{"compound": "Mg2Nb2O7", "space_group": "C2/m", "method": "DFT-r2SCAN", "mean Bader charge on magnesium atoms [e]": 1.78, "mean Bader charge on niobium atoms [e]": 2.80, "mean Bader charge on oxygen atoms [e]": -1.31}
{"compound": "Co4Ni3", "space_group": "P63/m, hexagonal", "method": "DFT-r2SCAN", "mean Bader charge on cobalt atoms [e]": 0.08, "mean Bader charge on nickel atoms [e]": -0.11}
{"compound": "SrAu4Sn", "space_group": "C2/m, monoclinic", "method": "DFT-r2SCAN", "mean Bader charge on strontium atoms [e]": 1.49, "mean Bader charge on gold atoms [e]": -0.51, "mean Bader charge on tin atoms [e]": 0.54}
{"compound": "YPd2Au", "space_group": "P4/mmm, tetragonal", "method": "DFT-r2SCAN", "mean Bader charge on yttrium atoms [e]": 1.78, "mean Bader charge on palladium atoms [e]": -0.51, "mean Bader charge on gold atoms [e]": -0.75}
{"compound": "Ti8Zn", "space_group": "I4/mmm", "method": "DFT-r2SCAN", "mean Bader charge on titanium atoms [e]": 0.21, "mean Bader charge on zinc atoms [e]": -1.54}
{"compound": "NbMnRh6", "space_group": "P4/mmm, tetragonal", "method": "DFT-r2SCAN", "mean Bader charge on niobium atoms [e]": 1.52, "mean Bader charge on manganese atoms [e]": 0.91, "mean Bader charge on rhodium atoms [e]": -0.41}
{"compound": "CaMnHf2N4", "space_group": "Cmcm", "method": "DFT-r2SCAN", "mean Bader charge on calcium atoms [e]": 1.49, "mean Bader charge on manganese atoms [e]": 1.12, "mean Bader charge on hafnium atoms [e]": 2.33, "mean Bader charge on nitrogen atoms [e]": -1.81}
{"compound": "CrCo2Zn2", "space_group": "I4/mmm, tetragonal", "method": "DFT-r2SCAN", "mean Bader charge on chromium atoms [e]": 0.68, "mean Bader charge on cobalt atoms [e]": -0.39, "mean Bader charge on zinc atoms [e]": 0.05}